Simulation summary

* Ba2CaPb3S6 in C2/m: hybrid DFT (HSE06) (remark: doubtful: it includes the strain energy of another functional's geometry) energy of mixing from CaPbS2 and BaPbS2 in the R-3m structure 10.20 meV/atom